Computed values

[r²SCAN+rVV10//rev-vdW-DF2] CH₃CO* dissociation into CH₃* and CO* on O-precovered Rh(111) (11.9 O/nm²), A = 1.01 nm² (remark: not checked against measurements; the slab's lower magnetic state isn't used): reaction energy (each species adsorbed separately) = -0.50 eV
[HSE06 hybrid DFT] regular Al-O bond near the interface of Al₂O₃ on cation-terminated In₀.₅Ga₀.₅As(001), 1.3 Å into the amorphous Al2O3 from interface 1, the upper cation-terminated (001) face of In0.5Ga0.5As against Al2O3, total charge 0, reaction: among the atoms of Al-O + HCl, a step that breaks In-Cl, O-Al, Al-O and O-H and forms As-In, O-H, Al-O and Al-Cl (remark: one path at one site in one model; an end point may not be fully relaxed; not checked against measurements): reaction energy (final less initial state) = 1.54 eV
[PBEsol (partly with r²SCAN force constants) + T-matrix and Boltzmann transport] beta-gallium(III) oxide, Alᵢ, defects of charge +3 at 1×10²⁰ cm⁻³, no scattering by free electrons or holes, mean over crystal directions (remark: the same calculation in r2SCAN missed its lab check on dopants that give free carriers; the defect's scattering is probably a little low; probably a little high, from the phonon mesh): reduction of the lattice thermal conductivity at 300 K = 33 %, added thermal resistivity at 300 K = 29 m K/kW
[rev-vdW-DF2] the reaction Al(CH3)2I* → Al(CH3)2* + I* on Al-terminated D023-ZrAl3(110) (remark: this method puts whole depositions too far uphill): reaction energy (each species adsorbed separately) = -0.23 eV
[r²SCAN+rVV10] (101)-oriented alpha-cristobalite SiO₂ with 4.9 Q3 Si-OH surface sites per nm², band of the bend of OH bonded to Zn (one mode per cell) at the reacting site before the step Zn-O-H* + HfCl4 → Zn-O-HfCl3* + HCl (earlier: ZnMe2 binds at O-H and loses Me as CH4, then H2O replaces the grafted group's Me with OH, releasing CH4), simulation cell of 1.6 nm² (remark: not checked against measurements): infrared intensity (per cell, field normal to the surface) = 19 km/mol
[PBEsol + non-self-consistent spin-orbit coupling on rescaled r²SCAN geometries] osmium (Os) (P6₃/mmc), freestanding 3.01 nm thick membrane with (112̄0) surface orientation, made, 22-layer slab at 300 K, current in the [0001] direction (remark: not checked against measurements; functionals differ widely on its moments): ballistic conductance per width (Fermi level shifted by -0.2 eV) = 33.9 G₀/nm, ballistic conductance per width (Fermi level shifted by -0.1 eV) = 30.6 G₀/nm, ballistic conductance per width (Fermi level shifted by +0.1 eV) = 32.2 G₀/nm, ballistic conductance per width (Fermi level shifted by +0.2 eV) = 31.4 G₀/nm
[r2SCAN meta-GGA] Ge self-diffusion in bulk diamond-cubic Ge, charge state 0 (remark: not checked against measurements): migration barrier of the Ge vacancy = 0.19 eV, migration barrier of the Ge self-interstitial = 0.62 eV
[optB88-vdW on rev-vdW-DF2 geometries] bare Mo(110) surface, ordered monolayer of the phosphonic acid C11H26NO3P (R-PO(OH)2 → RPO3H* + ½ H2, R = 11-aminoundecyl), grafting density 4.09 molecules/nm², 2 per simulation cell (remark: not checked against measurements; noisy by about 0.05 eV): work function of the uncoated surface = 4.85 eV